Computed values

formula & case & theory & remark & result \\
\hline
gas-phase electron-impact dissociative ionization e + PtCl₂(CO)₂ → PtCl₂(CO)⁺ + CO + 2e & - & ωB97M-V//ωB97X-D3(BJ) & not checked against measurements & thermodynamic threshold energy at 0 K 11.61 eV \\
[Zr(OH)$_{2}$(H$_{2}$O)$_{6}$]²⁺ + HF ⇌ [ZrF(OH)(H$_{2}$O)$_{6}$]²⁺ + H$_{2}$O in water & - & PBE0-D3(BJ)/SMD//B3LYP-D4 with no outer waters & not checked against measurements, and ωB97M-V/SMD's mean absolute error on binding constants is 8.1 log units & log K value for the reaction at 25 °C 9.9 \\
amorphous InGaZnO4 & - & HSE06 & a learned potential made the glass; not checked against measurements & mean effective mass of electrons 0.261 m₀ \\
gaseous MoMeF5 & name: pentafluoro(methyl)molybdenum & ωB97M-V without VV10//ωB97X-D3(BJ) & not checked against measurements & orientationally averaged static electronic polarizability 9.13 Å3 \\